r²SCAN+rVV10 gives the (110) surface plane of PtBiSb (P213) a work function of 4.47 eV.
DFT (r2SCAN) predicts that the (321) surface plane of bcc W has a work function of 4.45 eV. As measured, the (321) surface of W (Im-3m) has a work function of 4.54 eV (bcc, single crystal, (321) face).
DFT (r2SCAN) gives the (100) surface plane of CaPdCu (Imma) a work function of 3.46 eV.
DFT (r2SCAN) predicts that the (010) surface plane of Sr3Au3Al2 (Cmcm) has a work function of 2.35 eV.
r²SCAN+rVV10 predicts that the (10-10) surface of HfTiInN (P-3m1) has a work function of 3.90 eV.
DFT (r2SCAN) predicts that the (10-13) surface plane of ordered Hf0.25Zr0.75 (P63/mmc) has a work function of 3.74 eV.
DFT (r2SCAN) gives the (123) surface plane of Y3Ag3Ga8 (Immm) a work function of 4.20 eV.
DFT-PBEsol predicts that the (101) surface plane of SrAg9Zn2 (I41/amd) has a work function of 3.71 eV.
DFT (r2SCAN) predicts that the (201) surface plane of NbRuB (Pmma) has a work function of 4.46 eV.
DFT (r2SCAN) gives the (103) surface of SrRhPtSn2 (P4/nmm) a work function of 3.99 eV.
RPBE predicts that the (20-1) surface plane of Pd5Ge2 (C2/c) has a work function of 4.59 eV.
DFT (r2SCAN) predicts that the (110) surface plane of full-Heusler ScCo2Ge has a work function of 3.90 eV.
DFT (r2SCAN) predicts that the (210) surface of TaNiSi (Pnma) (no spin) has a work function of 4.63 eV.
DFT (r2SCAN) gives the (121) surface of HfZnAl (Imma) a work function of 4.07 eV.
DFT (r2SCAN) gives the (10-10) surface plane of TbRhSn (P-62m) a work function of 3.49 eV.
DFT (r2SCAN) gives the (31-1) surface plane of TiTaMo (C2/m) a work function of 3.70 eV.